DFT results

1. ruthenium (0001) surface, bare before adsorption, with 11.9 × 10¹⁴ F atoms/cm² adsorbed, removal of one surface atom as RuF4(g), 0.76 nm² surface cell: RPBE//r2SCAN+rVV10 (remark: not checked against measurements; an upper bound) removal energy (at the easiest site found, with any ligands taken from the surface) 2.80 eV
2. dimerized Si(100)-(2×1) with one terminal Si-H bond per dimer atom, etch step (*O)(*Si)(*SiH)SiH + H(g) → (*O)(*SiH)SiH2 + *Si• (H• breaking the Si-Si back bond; O inserted in one of its back bonds), 1.18 nm² surface cell: r2SCAN+rVV10 length of the new Si-H bond in the product 1.48 Å
3. lone Pb atom on a substrate-free pristine 1T-HfS2 single layer, saddle-point geometry for through-sheet diffusion: r2SCAN+rVV10 distance from the sheet's mid-plane 1.22 Å, Bader charge of Pb 0.35 e, Hirshfeld moment of Pb 0.00 μB, net spin moment 0 μB, shortest Pb-S distance 2.60 Å, shortest Pb-Hf distance 2.81 Å
4. OH-terminated α-cristobalite SiO2(101) bearing 4.9 single Si–OH groups per square nanometer, C atom (in C4H11NSi; bonded to 3 H and N; one of 2 alike) of the adsorbed product of the step O-SiMe2(NMe2)* + H → O-SiMe(NMe2)(CH2)* + H2 (earlier: SiMe2(NMe2)2 binds at O-H and loses NMe2 as HNMe2), surface coverage 0.61 nm⁻²: r2SCAN+rVV10 (remark: the product may have lower forms) shortest bond length C-H 1.09 Å, longest bond length C-H 1.10 Å, bond length C-N 1.47 Å, height above the adsorbate-free surface's top heavy atom 1.7 Å
5. bixbyite diindium trioxide, Si–vacancy complex (Si_In–V_O), defect charge +3, In site with CN = 6, host d(In–O) = 2.13–2.23 Å: DFT-r2SCAN Bader charge of O (mean over 2 atoms 3.5 Å from the defect's centre) -1.26 e, Bader charge of O (one atom 3.8 Å from the defect's centre) -1.28 e, Bader charge of O (one atom 4.1 Å from the defect's centre) -1.27 e, Bader charge of O (one atom 4.2 Å from the defect's centre) -1.27 e, Bader charge of In (one atom 4.4 Å from the defect's centre) 1.94 e
6. alpha-Al2O3 (space group R-3c), Si on Al's site, charge +1, no free-carrier scattering, 1e20 defects/cm³, averaged over directions: r2SCAN + T-matrix and Boltzmann transport (remark: this method missed its lab check on dopants that give free carriers; the defect's scattering is probably a little low) lattice thermal conductivity at 300 K (with only the defect's force-constant change) 38.1 W/(m K)
7. aqueous hydrolysis of the Si-N bond of Si(OH)3-NHSiH3 (Si3N4 cluster model) assisted by ethylenediamine (EDA), 3 additional explicit water molecules, 1 M etchant, associative mechanism: LC-ωPBE-D3(BJ)/SMD//B3LYP-D4 (remark: this method missed its lab check; the change with temperature is unreliable; ωB97M-V's Si-N barriers are far below those from measured etch rates) log10 of the Eyring rate per bond in s⁻¹ (80 °C, 1 mol/L of etchant) 1.8
8. CH3 adsorbed on the Si-terminated Mo5Si3(110) surface: detailed balance with unit sticking on rev-vdW-DF2 (remark: this method missed its lab check on binding energies) log10 of the desorption rate constant in s⁻¹ (200 °C) -7.3, log10 of the desorption rate constant in s⁻¹ (300 °C) -3.1, log10 of the desorption rate constant in s⁻¹ (400 °C) -0.2
9. wurtzite Al0.75Sc0.25N with Mg on 2.08% of the cation sites and Zr on 2.08% of the cation sites, stress-free, one quasi-random Al34Sc12ZrMgN48 cell: r2SCAN+rVV10 effective coordination number of Zr 4.0, mean bond length of Zr 2.073 Å, effective coordination number of N 3.8, mean bond length of N 1.935 Å
10. a-InGaZnO (In:Ga:Zn = 10:1:1), O atom (bonded to 3 In at 2.08 to 2.25 Å), defect-free quenched configuration #4: HSE06 on r2SCAN geometries (remark: such values missed their lab check; a learned potential made the glass) quadrupole coupling C_Q of ¹⁷O 3.96 MHz
11. amorphous In-Ga-O with In:Ga = 3:1, O atom (bonded to 3 In and 1 Ga; 3.62 Å from the defect) at interstitial H (charge -1; as H on metal; nearest metals In at 1.9 Å, In at 2.0 Å, In at 3.2 Å, In at 3.4 Å and In at 3.5 Å): LAK on r2SCAN geometries (remark: such values missed their lab check; a learned potential made the glass; usually not the lowest form at this charge) quadrupole coupling C_Q of ¹⁷O -2.24 MHz
12. GaN (space group F-43m), Zn on Ga's site at the intrinsic stacking fault on (111), charge -1: PBEsol on r2SCAN geometries (remark: not checked against measurements) segregation energy (on the site nearest the fault plane, negative if bound, from the side of the polar fault on which the guest's energy is lower) 0.109 eV, segregation energy (on the lowest site near the fault, negative if bound, from the side of the polar fault on which the guest's energy is lower) 0.000 eV